First-principles data

compound  space group  case  functional  result
CaLaCo4P4  P4/mmm, no. 123  V_Ca× defect, 40-atom cell  r2SCAN+rVV10  DOS within ~0.4 eV of EF 0.545 states/eV per atom; spin polarization P close to the Fermi level 16.07 %; total magnetization of the cell 11.59 μ_B; highest spin magnetic moment among all atomic sites 0.757 μ_B
BaPtCu  P-6m2, no. 187  -  DFT-HSE06  DOS within ~0.4 eV of EF 0.301 states/eV per atom
UReB4  Cmmm, no. 65  -  DFT-r2SCAN  DOS within ~0.4 eV of EF 0.632 states/eV per atom
PdRhSe3  R-3  neutral Rh vacancy, 30-atom cell  SOGGA11  DOS within ~0.4 eV of EF 0.544 states/eV per atom
ZrCuGa  F-43m, no. 216  Hf_Zr defect, 1 in 8  DFT-PBEsol  DOS within ~0.4 eV of EF 0.223 states/eV per atom
Ru4Zn2GaGe  P4/mmm, no. 123  Ru_Ge× defect, 32-atom cell  LDA (VWN)  DOS within ~0.4 eV of EF 1.084 states/eV per atom
CaMgTl2Al  F222, no. 22  -  DFT-r2SCAN  DOS within ~0.4 eV of EF 0.267 states/eV per atom
LaPdGeP  P4/nmm, no. 129  -  optB88-vdW  DOS within ~0.4 eV of EF 0.490 states/eV per atom
Y3Au2Ga  P4/mmm, no. 123  Y_i× defect, 24-atom cell  DFT (LDA)  DOS within ~0.4 eV of EF 0.665 states/eV per atom
ZrFe  Pm-3m, no. 221  -  BEEF-vdW  DOS within ~0.4 eV of EF 0.692 states/eV per atom
HfTe  P4/nmm, no. 129  -  r2SCAN+D3(BJ)  DOS within ~0.4 eV of EF 0.600 states/eV per atom
Pt7Sn  Fm-3m, no. 225  Pt_Sn× defect, 32-atom cell  BEEF-vdW  DOS within ~0.4 eV of EF 1.173 states/eV per atom